formula & symmetry & system & method & a [Å] & unit-cell parameter c [Å] & density [g/cm^3] & avg. NN distance r$_{NN}$ [Å] & minimum first-shell coordination distance d$_{min}$ of In [Å] & longest In–neighbour distance in the first coordination sphere [Å] \\
\hline
In$_3$GaTe$_2$Se$_2$ & P3m1 & -1.6% biaxial strain in the (0001) plane & PBE+D3(BJ) & 4.054 & 16.93 & 5.703 & 2.698 & 2.632 & 2.805 \\